{"compound": "ZnSc₂SnO₆", "space_group": "R3", "method": "LDA", "electron band mass [m_e]": 0.44}
{"compound": "ordered Hg₀.₂₅Zn₀.₇₅S₀.₅Se₀.₅", "space_group": "R3m", "method": "PBEsol", "remark": "doubtful: the gap is so narrow that the bands may be inverted", "electron band mass [m_e]": 0.06}
{"compound": "CdPbHg₄Se₂Te₄", "space_group": "C2", "method": "HSE06", "remark": "doubtful", "electron band mass [m_e]": 0.57}
{"compound": "SeO₂", "space_group": "P2₁2₁2₁", "system": "at a pressure of 2 GPa", "method": "HSE06+D3", "remark": "doubtful", "electron band mass [m_e]": 0.80}
{"compound": "PbHg2S2Se", "space_group": "Cmc21", "method": "r2SCAN", "electron band mass [m_e]": 0.94}
{"compound": "CdZnSnO4", "space_group": "Pmma", "system": "-3% uniaxial strain along [001], other dimensions held", "method": "optB88-vdW", "electron band mass [m_e]": 0.17}
{"compound": "POI₃", "space_group": "Pmn2₁", "method": "PBEsol+D3(BJ)", "remark": "doubtful", "electron band mass [m_e]": 1.62}
{"compound": "C₆H₈N₂O₂", "space_group": "P2₁/c", "system": "ε_biax = +2.4% in the (001) plane, all other strains zero", "method": "optB88-vdW", "remark": "doubtful: the cell may not be fully relaxed", "electron band mass [m_e]": 2.82}
{"compound": "Sb₄TeSe₃Cl₄", "space_group": "P3m1", "system": "ε_biax = -2.4% in the (0001) plane, all other strains zero", "method": "r2SCAN+D3(BJ)", "electron band mass [m_e]": 0.23}
{"compound": "ordered Mg₀.₂₅Cd₀.₇₅S₀.₂₅Se₀.₇₅", "space_group": "P3m1", "system": "-1.5% biaxial strain parallel to (0001)", "method": "r2SCAN+rVV10", "electron band mass [m_e]": 0.14}
{"compound": "ZnWO₄", "space_group": "I4₁/a", "method": "HSE06", "electron band mass [m_e]": 0.85}
{"compound": "ordered SrSi₀.₅Ge₀.₅H₆", "space_group": "R-3m", "method": "PBEsol", "electron band mass [m_e]": 0.29}
{"compound": "CTe₂", "space_group": "Pbcn", "method": "HSE12s", "remark": "doubtful", "electron band mass [m_e]": 0.73}
{"compound": "C₆H₄S₄", "space_group": "P2₁/c", "system": "at a pressure of 1.5 GPa", "method": "mTASK", "electron band mass [m_e]": 1.05}
{"compound": "InGaAl₅P₇", "space_group": "R3m", "system": "-1% biaxial strain parallel to (0001)", "method": "PBEsol", "electron band mass [m_e]": 0.33}
{"compound": "Sc₂Si₄O₁₁", "space_group": "P-1", "system": "+0.8% strain applied along the [100] axis", "method": "r2SCAN+D3(BJ)", "electron band mass [m_e]": 1.63}
{"compound": "Ne", "space_group": "Im-3m", "system": "+2% biaxial strain parallel to (001)", "method": "TASK", "electron band mass [m_e]": 0.77, "expt.": "unstrained Ne (solid, Fm-3m): electron mass 0.5 m_e (from Wannier series of Xe impurity, impurity exciton spectra)"}
{"compound": "Ba2InGaO5", "space_group": "Cm", "system": "+1% biaxial strain in the (001) plane, other dimensions held", "method": "PBEsol", "electron band mass [m_e]": 0.31}
{"compound": "tetragonal scheelite BiVO4", "space_group": "I41/a", "system": "-0.8% biaxial strain in the (001) plane", "method": "r2SCAN+SOC", "electron band mass [m_e]": 1.14}
{"compound": "Sr2YTaO6", "space_group": "P21/c", "system": "at 8 GPa", "method": "PBEsol", "electron band mass [m_e]": 0.74}
{"compound": "C₄H₆N₆Se₃", "space_group": "C2/c", "method": "PBEsol+D3(BJ)", "remark": "doubtful", "electron band mass [m_e]": 5.96}
{"compound": "K₂ZrI₄Br₂", "space_group": "I4/m", "method": "LDA", "remark": "doubtful", "electron band mass [m_e]": 0.90}
{"compound": "Ca₂SOCl₂", "space_group": "C2", "method": "r2SCAN+D3(BJ)", "remark": "doubtful", "electron band mass [m_e]": 0.72}
{"compound": "HfSnPtS₆", "space_group": "P3m1", "system": "same cell size and shape as HfSnPtSe₆", "method": "rev-vdW-DF2", "electron band mass [m_e]": 0.61}
{"compound": "SrCuSeF", "space_group": "P4/nmm", "method": "r2SCAN", "electron band mass [m_e]": 0.28}
{"compound": "Na₂LiMnH₆", "space_group": "P-3m1", "method": "r2SCAN+rVV10", "electron band mass [m_e]": 1.26}
{"compound": "Na₄CdAs₂", "space_group": "R-3m", "system": "ε_biax = +2.4% in the (0001) plane, all other strains zero", "method": "TASK", "electron band mass [m_e]": 0.26}
{"compound": "Be2CuAlTe4", "space_group": "I-42m", "method": "TASK", "electron band mass [m_e]": 0.41}
{"compound": "Sr₂TaNO₃", "space_group": "Immm", "system": "at a pressure of 8 GPa", "method": "PBEsol", "remark": "doubtful", "electron band mass [m_e]": 0.22}
{"compound": "CO₂", "space_group": "P4₂/mnm", "system": "at a pressure of 0.5 GPa", "method": "LDA", "electron band mass [m_e]": 1.07}
{"compound": "C₁₀H₁₀O₄S₂", "space_group": "P-1", "system": "at a pressure of 8 GPa", "method": "r2SCAN+D3(BJ)", "electron band mass [m_e]": 1.20}
{"compound": "CuGa₂PS₂", "space_group": "I-4m2", "system": "+4.5% strain along [001], no Poisson relaxation", "method": "revTPSS", "electron band mass [m_e]": 0.11}